Within RPBE//rev-vdW-DF2, the reaction Ti(CH3)* → Ti* + CH3* on Al-terminated Al3Ti(110) is found to have an activation barrier from the adsorbed reactant of 0.89 eV.
self-trapped holes (a peroxide at charge +2) in amorphous In-Ga-Zn oxide (In:Ga:Zn = 2:1:2) (on atoms within a few Å of an O site at the top of the valence band, originally bonded to Zn at 1.91 Å, Zn at 1.95 Å, In at 2.04 Å, Zn at 2.22 Å) was studied in DD-PBE0 (remark: a learned potential made the glass; not checked against measurements, and a related check on crystals missed; one site in one model), where its transition level below conduction band (+2/0) equals 2.12 eV and its transition level above valence band (+2/0) equals 1.10 eV.
Within PBEsol on HSE06 geometries, an Al–O defect pair (Al_{Si}–O_{i}) in Si (charge 0, spin 1/2, about Cs symmetry, nucleus: Si with 4 Si at 2.31 to 2.36 Å, 2.31 Å from the atom with the most spin) (remark: this charge is never the stable one; probably depends on the cell's size; sensitive to the k-mesh; rough, as it's sensitive to the k-mesh; the isotropic part lacks core polarization) is found to have an isotropic ²⁹Si hyperfine coupling a of -2.77 MHz and an axial ²⁹Si hyperfine coupling b (A∥ = a + 2b) of -2.79 MHz.
H atom transfer from adsorbed C2H6 to the Si-terminated (112) surface of tetragonal WSi2, leaving C2H5* was studied in harmonic transition-state theory on RPBE//rev-vdW-DF2, where its log10 of the backward rate constant in s⁻¹ (300 °C, per site at unit coverages) equals -6.0 and its log10 of the reaction probability per collision from the gas (300 °C) equals -15.7.
Within rev-vdW-DF2, NH adsorbed on bare NiAl(110) (coverage 1.08 per nm², intact) is found to have a shortest bond from adsorbate N to surface Al of 1.89 Å.
Within PBEsol on r2SCAN+rVV10 geometries, Sn-substituted perovskite SrTiO3 (4 Sn on Ti sites per 8 formula units) (one quasi-random cell, stress-free, space group Cc, pseudocubic axes a ≤ b ≤ c) (remark: this method missed its lab check) is found to have an optical permittivity along a of 5.03, an optical permittivity along b of 5.00 and an optical permittivity along c of 5.00.
The reaction Mo(CO)6 → Mo(CO)5* + CO at a full inhibitor layer of HCOOH (bound by HCOOH + NH2* → CHO2* + NH3; 4.3 per nm²) on NH2/NH-terminated amorphous Si3N4 (4.3 NH2/nm², 4.3 NH/nm²) (1.16 nm² cell) was studied in r2SCAN+rVV10 (remark: not checked against measurements; an unconfirmed saddle; its edge-sharing tetrahedra may be unusually reactive; one patch of a glass that a learned potential made; the slab has a lower form), where its transition-state energy (relative to the separated reactants) equals 0.79 eV, its activation barrier (from the adsorbed state) equals 1.35 eV and its shift of the transition-state energy by the inhibitor (inhibited less uninhibited surface, each at its best site) equals 0.25 eV.
An isolated [111] nanowire with a diameter of 0.93 nm, made of ScAl3 in No. 221 (28 atoms per repeat, as Al21Sc7) was studied in r2SCAN (remark: magnetic here, unlike the bulk, perhaps spuriously), where its mean change in bond length on relaxing from the ideal cut equals -1.3 % and its largest distance between nuclei across the wire equals 8.4 Å.
cyclo[CH2CH2CH2CH2CH2] adsorbed on Si-terminated C49-TiSi2(021) (axes a < c < b) was studied in RPBE//rev-vdW-DF2 (remark: the same calculation in rev-vdW-DF2 missed its lab check), where its adsorption energy (negative if bound) equals 0.20 eV and its formation energy (against CH4(g) and H2(g)) equals 4.30 eV.
dissociative electron ionisation of an isolated TiOCl2 molecule giving neutral TiOCl, Cl⁺ and 2 outgoing electrons was studied in PBE0-D3(BJ)//ωB97X-D3(BJ) (remark: not checked against measurements), where its thermochemical threshold energy at 0 K equals 17.48 eV.
Within ωB97M-V//ωB97X-D3(BJ), gaseous SiH2(tBu) (name: (tert-butyl)dihydridosilicon) (remark: not checked against measurements) is found to have a vertical ionization energy of 7.76 eV, an adiabatic ionization energy of 6.73 eV, a vertical electron affinity of 0.80 eV and an anion vertical detachment energy of 1.85 eV.
Within r2SCAN+rVV10, an isolated slab with 8 metal-atom layers built from bulk P42/nmc Hf0.5Zr0.5O2 in the (112) orientation (indexed on a 3.6 × 3.6 × 5.2 Å cell, Hf and Zr in alternate planes, with 1 × (3 O replaced by 2 N) on each face per 37 Å² cell) (remark: not checked against measurements; it may have no barrier to the lower form; only metastable) is found to have a mean bond length of N bound to 4 cations (inside the film) of 2.13 Å and a mean Bader charge of N bound to 4 cations (inside the film) of -1.63 e.
Within DD-r2SCAN, a native Al interstitial in AlN (in its lowest form at each charge) (remark: not checked against measurements) is found to have a transition level above valence band (+1/0) of 5.62 eV, a pressure coefficient of the transition level's height above the valence band (+1/0) of 11 meV/GPa and a pressure coefficient of the transition level's depth below the conduction band (+1/0) of 33 meV/GPa.
Within optB88-vdW//rev-vdW-DF2, SiHCH3* → SiCH3* + H* on Ru(0001) (remark: the same calculation in rev-vdW-DF2 missed its lab check; a bond is so stretched that an adsorbate may be little more than its pieces) is found to have an activation barrier from the adsorbed reactant of 0.15 eV.
Within scalar-relativistic r2SCAN, a free pair of neutral sodium and lanthanum atoms (lowest electronic state found, spin-unrestricted) is found to have an expectation value of S² (0.5 Å apart) of 2.03, an expectation value of S² (0.6 Å apart) of 2.01, an expectation value of S² (0.7 Å apart) of 2.02, an expectation value of S² (0.8 Å apart) of 6.01, an expectation value of S² (0.9 Å apart) of 6.01 and an expectation value of S² (1 Å apart) of 6.01.
Within harmonic transition-state theory on r2SCAN+rVV10//rev-vdW-DF2, the SiClF* ⟶ SiF* + Cl* dissociation on the mixed Ru/Si-terminated (110) facet of RuSi (CsCl type) (remark: the same calculation in rev-vdW-DF2 missed its lab check on barriers) is found to have a log10 of the forward rate constant in s⁻¹ (200 °C) of 5.7, a log10 of the forward rate constant in s⁻¹ (300 °C) of 6.9, a log10 of the forward rate constant in s⁻¹ (400 °C) of 7.7 and a log10 of the backward rate constant in s⁻¹ (300 °C, per site at unit coverages) of 10.9.